Simulation summary

compound; system; method; remark; result
a free-standing (001) film of 6 cation layers cut from tetragonal (P42/nmc) HfO2; indexed on a 3.6 × 3.6 × 5.2 Å cell, at -3% biaxial strain, bare; PBEsol on r²SCAN+rVV10 geometries; not checked against measurements; "surface energy (mean of both faces, relative to the equally strained crystal) 1.34 J/m2; energy relative to the bulk monoclinic (P21/c) phase without strain 586.5 meV per cation; energy of the equally strained crystal that it was cut from relative to the bulk monoclinic (P21/c) phase without strain 253.1 meV per cation; magnitude of the difference between its faces' vacuum levels 0.00 eV"
substitutional P at a top-layer Al site of the Al/Co-terminated CoAl(110) surface; -; r²SCAN+rVV10 on rescaled rev-vdW-DF2 geometries; "the same calculation in rev-vdW-DF2 missed its lab check on pure metals; the slab may have a lower magnetic state"; "substitution energy (P taken from gaseous PH3 minus 3/2 H2, Al returned to solid Al) -0.74 eV; segregation energy (from the like site 4.1 Å deep, negative if this site is favored) -1.27 eV"